a monoclinic titanium tantalum oxide Ti₅TaO₁₂(110) slab (C2/m, monoclinic) (top layer O, then O and 2 Ti) was studied in r²SCAN, where its surface relaxation Δz of the outer O atoms (relative to the slab center, outward positive) equals 0.22 Å.

Mn replacing Ga (Mn_{Ga}) in cubic Ga₄AsP₃ (P4̄3m, cubic) was studied in HSE06, where its (0/-) thermodynamic transition level above the valence band edge equals 0.20 eV and its (0/-) thermodynamic transition level below the conduction band edge equals 1.75 eV.

Vacancy-mediated O self-diffusion in rhombohedral calcium iridium oxide Ca₄IrO₆ (R3̄c, rhombohedral) (path: the easiest) was studied in r2SCAN on a learned potential's paths, where its migration energy ΔEm equals 1.20 eV.

Li on Zn's site in KZn2(BO3)Cl2 (R32) was studied in r2SCAN with HSE06 band edges (remark: further charges may be stable), where its (0/-) thermodynamic transition level above the valence band edge equals 1.71 eV and its (0/-) thermodynamic transition level below the conduction band edge equals 3.88 eV.

A native Sb interstitial (Sbᵢ) in bytízite (Cu₃SbSe₃) (under the most favorable growth conditions for the defect) was studied in r2SCAN with HSE06 band edges (remark: further charges may be stable), where its E_f(q = +3, EF = E_VBM) equals 1.07 eV, its E_f(q = +2, EF = E_VBM) equals 1.31 eV, its E_f(q = +1, EF = E_VBM) equals 1.53 eV, its E_f(q = 0, EF = E_VBM) equals 2.11 eV and its E_f(q = -1, EF = E_VBM) equals 2.79 eV.

a hexagonal rubidium nickel bromide RbNiBr₃(112̄0) slab (P6₃/mmc, hexagonal) (top layer half a layer of RbNiBr, then Br, from the bulk band edges) was studied in HSE06, where its valence band maximum below the vacuum level equals 6.46 eV.

Within HSE06, a monoclinic C₆H₈MnO₄(111̄) slab (C2/c, monoclinic) (top layer H, then H and MnHO, from the bulk band edges) is found to have a valence band maximum below the vacuum level of 6.27 eV.

monoclinic SiAs₂ (C2/m, monoclinic) was studied in r2SCAN+rVV10, where its layer thickness between outermost atomic planes equals 3.32 Å, its d_interlayer (bulk) equals 5.64 Å and its distance of closest approach between atoms of different layers equals 3.47 Å.